A Zn atom (bonded to 4 O; 3.60 Å from the defect) at interstitial H (charge -1; as a hydroxyl; nearest metals Zn at 2.4 Å, Ga at 2.5 Å, Ga at 2.6 Å, Zn at 2.6 Å and Ga at 2.9 Å) in amorphous Ga-Zn-O with Ga:Zn = 1:1 was studied in LAK on r2SCAN geometries (remark: such values missed their lab check; a learned potential made the glass; metals trap two of the electrons), where its ⁶⁷Zn quadrupole coupling constant (C_Q) equals -16.4 MHz.